Simulation summary

formula & symmetry & system & functional & remark & substitution energy E$_{sub}$ [eV] \\
\hline
Li$_{2}$Ag$_{2}$TiS$_{4}$ & #121 & vanadium replacing titanium, substitution level 1/4 & DFT-PBEsol & - & 2.00 \\
VRuCoSi$_{3}$ & #160 & platinum replacing ruthenium, substitution level 1/4 & rMS-RPBEl & doubtful: it includes the strain energy of another functional's geometry & -0.90 \\
AlAsSe$_{3}$ & #12 & tellurium replacing selenium (next to 2 Al and 1 As), substitution level 1/18 & r²SCAN+D3(BJ) & - & 0.79 \\
Ta$_{2}$Ru$_{5}$As & #55 & titanium replacing tantalum, substitution level 1/8 & hybrid DFT (HSE06) & - & -0.40 \\
Hf$_{3}$Zr$_{2}$Se$_{6}$Te$_{4}$ & #156 & vanadium replacing zirconium (site 1 of 2), substitution level 1/6 & r²SCAN+D3(BJ) & - & 2.29 \\
BaPtPdAl$_{2}$ & #67 & strontium replacing barium, substitution level 1/6 & N12 & doubtful: it includes the strain energy of another functional's geometry & -0.31 \\
Co$_{2}$PtCu$_{4}$Al$_{3}$ & #156 & zinc replacing copper (site 4 of 4), substitution level 1/12 & r²SCAN+rVV10 & doubtful: it includes the strain energy of another functional's geometry & -0.35 \\
G-phase Ti$_{6}$Ni$_{7}$Al$_{16}$ & - & silicon replacing aluminum (12-fold site), substitution level 1/16 & r²SCAN+rVV10 & - & -0.42 \\
Pt$_{3}$In$_{8}$Ga & #221 & nickel replacing platinum, substitution level 1/6 & hybrid DFT (HSE06) & - & 1.36 \\
Ge$_{13}$Si & #146 & tin replacing germanium (site 5 of 5), substitution level 1/52 & MACE-MPA-0 (machine-learned potential) & - & 0.28 \\
B2 RuAl & #221 & scandium replacing ruthenium, substitution level 1/16 & DFT (r2SCAN) & - & 0.39 \\
stannite Ag$_{2}$ZnSnS$_{4}$ & - & lead replacing silver, substitution level 1/8 & SCAN+rVV10 & doubtful: it includes the strain energy of another functional's geometry & 0.89 \\